DFT results

free-standing (110) slab of polar orthorhombic (Pca21) Hf<sub>0.5</sub>Zr<sub>0.5</sub>O<sub>2</sub> with 7 cation layers, clean slab, c as the polar axis, Hf layers alternating with Zr layers by one-shot HSE06 on r2SCAN+rVV10 orbitals and geometries (remark: not checked against measurements; the k-mesh can miss a band edge) => ionisation potential referenced to the higher of the two faces' vacuum levels 6.30 eV, ionisation potential referenced to the lower of the two faces' vacuum levels 6.16 eV, electron affinity (EA) at the higher-vacuum-level face 1.51 eV, EA (lower-vacuum-level face) 1.37 eV, theoretical bandgap energy (counting any surface states) 4.79 eV
free-standing (100)-cut slab of CaF₂-type CeO<sub>2</sub> (Fm-3m) containing 5 cation planes, clean surface by HSE06 on r2SCAN+rVV10 geometries (remark: not checked against measurements; the k-mesh can miss a band edge) => mean IE of the two faces 7.87 eV, χ (mean of both faces) 4.69 eV, theoretical bandgap energy (counting any surface states) 3.18 eV
free-standing ZrO<sub>2</sub> slab (parent phase: monoclinic P21/c, orientation: (100), cation layers: 6), 1 O_ads (peroxide)/28 Å² on each face by r2SCAN+rVV10 (remark: not checked against measurements; the k-mesh can miss a band edge) => mean IE of the two faces 7.30 eV, χ (mean of both faces) 3.67 eV, theoretical bandgap energy (counting any surface states) 3.63 eV
free-standing HfO<sub>2</sub> slab (parent phase: monoclinic P21/c, orientation: (110), cation layers: 5), clean surface by one-shot HSE06 on r2SCAN+rVV10 orbitals and geometries (remark: not checked against measurements; the k-mesh can miss a band edge) => ionisation potential referenced to the higher of the two faces' vacuum levels 6.43 eV, ionisation potential referenced to the lower of the two faces' vacuum levels 6.39 eV, electron affinity (EA) at the higher-vacuum-level face 1.56 eV, EA (lower-vacuum-level face) 1.52 eV, theoretical bandgap energy (counting any surface states) 4.88 eV
free-standing TiO<sub>2</sub> in the rutile structure (P42/mnm, (001) slab, thickness = 10 cation layers), 2×2 supercell, 2 H<sub>2</sub>O adsorbed on each surface per 84 Å² cell by r2SCAN+rVV10 (remark: the same calculation in HSE06 missed its lab check; sensitive to the arrangement of H; the k-mesh can miss a band edge) => ionization energy from the bulk VBM averaged over both surfaces 7.06 eV